MgPtCu2 (No. 123) by r2SCAN → atomic volume 13.5 Å³/atom
Sr2NiRh (No. 160) by r²SCAN+rVV10 → atomic volume 30.1 Å³/atom
HgBi2 (No. 164) by r²SCAN+rVV10 → atomic volume 32.1 Å³/atom
YZr2In (No. 63) by r2SCAN → atomic volume 26.0 Å³/atom